First-principles data

When tetragonal intermetallic TiHfNiAu (P4mm, No. 99) (on the lattice of TiTaNiAu) is calculated with HSE, the DOS within ~0.2 eV of EF is 0.454 states/eV per atom and the avg. Fermi velocity vF is 4.476 10⁵ m/s.
When trigonal RhLiRbCsBr6 (P3m1, No. 156) is calculated with MN15-L (remark: doubtful), the directionally averaged hole effective mass (harmonic mean) is 2.878 mₑ.
We ran r²SCAN on rhombohedral ordered NbAs0.5P0.5 (R3m, No. 160) (remark: doubtful) and found that its bare c-axis plasma frequency ωp,c is 6.181 eV and its ρ0λ along c is 6.567 10⁻¹⁶ Ω m².
We ran GGA-PBEsol on cubic Sr3GeO5 (P-43m, No. 215) and found that its lowest zone-centre optic mode frequency (negative when imaginary) is 93.19 cm^-1, its isotropic average of the lattice thermal conductivity tensor at 300 K is 3.376 W m-1 K-1 and its directionally averaged lattice thermal conductivity at 300 K without isotope scattering is 3.383 W m-1 K-1.
When rhombohedral intermetallic Hf2V3Pt (R-3m, No. 166) is calculated with HSEsol+SOC, the DOS within ~0.2 eV of EF is 0.617 states/eV per atom.
When baddeleyite-type HfO2 (+3% shear strain between [100] and [010]) is calculated with PET-OMat-S (machine-learned potential), the strain-induced change in total energy is 4.239 meV atom⁻¹ and the shear stress component is 3.886 GPa.
When 2H-AlAgO2 (+1% uniaxial strain along [0001]) is calculated with PBEsol+D3(BJ), the strain-induced change in total energy is 1.617 meV atom⁻¹ and the axial stress under uniaxial loading (tensile positive) is 4.829 GPa.
We ran r²SCAN on hexagonal TiAlSiN (P6_3mc, No. 186) and found that its unit cell dimension a is 2.830 angstrom, its lattice parameter c is 13.85 angstrom, its crystallographic density Dx is 4.045 g/cm3 and its mean nearest-neighbour (NN) spacing is 2.198 angstrom.
When triclinic hafnium tin telluride HfSnTe4 (P-1, No. 2) is calculated with rev-vdW-DF2, the DOS within ~0.4 eV of EF is 0.442 states/eV per atom.
When monoclinic Cd2PbSeS2 (Cm, No. 8) is calculated with DD-RSH-CAM, the calculated energy band gap is 2.97 eV.
We ran PET-OMat-S (machine-learned potential) on MnScAlS2Se2 (P1) and found that its cell volume per atom is 26.0 Å³/atom.
We ran r²SCAN on trigonal ordered Mg0.25Zn0.75Se0.75Te0.25 (P3m1, No. 156) (-0.5% biaxial strain in the (11-20) plane) and found that its lowest zone-centre optic mode frequency (negative when imaginary) is 39.63 cm^-1.
We ran GGA-PBEsol on triclinic Tl2SiSe3 (P-1, No. 2) (-2.4% biaxial strain in the (001) plane, other dimensions held) and found that its lowest zone-centre optic mode frequency (negative when imaginary) is 25.57 cm^-1.
When tetragonal NbZrSi2As2 (P4mm, No. 99) is calculated with PET-OMat-S (machine-learned potential), the formation energy is -0.67 eV/atom.
We ran r²SCAN on rhombohedral ordered AlAs0.8Sb0.2 (R3m, No. 160) and found that its crystallographic density Dx is 3.829 g/cm3, its mean nearest-neighbour (NN) spacing is 2.476 angstrom, its unit cell dimension a is 4.084 angstrom and its mean distance d_avg of the 4 nearest atoms from the Al site is 2.504 angstrom.
When the zinc selenide ZnSe (+1.8% shear strain between [110] and [001]) is calculated with Stillinger-Weber (force field), the strain-induced change in total energy is 0.697 meV atom⁻¹ and the shear stress component is 0.545 GPa.
We ran optB88-vdW on chalcopyrite CdGeP2 (I-42d) (-1.5% uniaxial strain along [001]) and found that its strain-induced change in total energy is 0.827 meV atom⁻¹ and its axial stress under uniaxial loading (tensile positive) is -0.735 GPa.
We ran GGA-PBEsol on monoclinic Lu2Si2S7 (C2/m, No. 12) and found that its cell volume per atom is 23.0 Å³/atom.
When trigonal CdNa2STe (P3m1, No. 156) is calculated with mBJ, the CBM effective mass is 0.23 mₑ.
When MgZn2S3 (R3m) is calculated with MS0, the cell volume per atom is 20.7 Å³/atom.
We ran rVV10 on TiF (R-3m) (remark: doubtful: the average over energy may be far from the value at the Fermi level itself, and can even change the other way) and found that its DOS within ~0.2 eV of EF is 0.366 states/eV per atom and its avg. Fermi velocity vF is 1.486 10⁵ m/s.
When Cs2LiYI6 (Fm-3m) is calculated with r²SCAN (remark: without LO-TO splitting), the highest phonon wavenumber at q = 0 (without LO–TO splitting) is 187 cm^-1.
When Al4AsP3 (P3m1) is calculated with SCAN (remark: doubtful: it includes the strain energy of another functional's geometry), the formation energy is -0.71 eV/atom.
When NbWAl (Imma) is calculated with GGA-PBEsol (remark: without LO-TO splitting), the highest phonon wavenumber at q = 0 (without LO–TO splitting) is 524 cm^-1.
When tetragonal Au2Ca2SeTeF2 (P4mm, No. 99) is calculated with r²SCAN, the formation energy is -1.99 eV/atom.
We ran PET-OMat-S (machine-learned potential) on rhombohedral TlAsF6 (R-3, No. 148) (+1.5% biaxial strain in the (11-20) plane) and found that its strain-induced change in total energy is 0.458 meV atom⁻¹ and its mean in-plane stress (negative in compression) is 0.328 GPa.
When rhombohedral ordered CoPSe0.75S0.25 (R3, No. 146) is calculated with PET-OMat-S+D3(BJ) (machine-learned potential), the bulk modulus K is 155 GPa.
We ran PBEsol+SOC on CuIn2AsSe2 (I-4m2) (+3% biaxial strain in the (001) plane, other dimensions held) and found that its strain-induced change in total energy is 17.39 meV atom⁻¹ and its mean in-plane stress (negative in compression) is 3.420 GPa.
When hexagonal calcium copper silicide CaCu2Si (P6_3/mmc, No. 194) is calculated with r2SCAN+SOC, the formation energy is -0.34 eV/atom.
We ran r²SCAN on trigonal intermetallic CaScAu2Pb2 (P-3m1, No. 164) and found that its cell volume per atom is 24.4 Å³/atom.
When SrTaNO2 (P4mm) is calculated with r²SCAN, the calculated minimum direct band gap is 1.783 eV. Measurements on SrTaNO2 (I4/mcm) find an optical gap of 2.1 eV (powder, diffuse reflectance onset).
We ran WC on hexagonal intermetallic SrZnAg (P-6m2, No. 187) (on the lattice of SrAuAg) and found that its DOS within ~0.2 eV of EF is 0.612 states/eV per atom.